First-principles data

1. Ir₂Mn (space group Cmmm), [010] axis strained uniaxially by +2.4%: DFT (r2SCAN) (remark: doubtful: two programs disagree under PBEsol) shortest distance from Ir to its first shell of neighbours 2.662 Å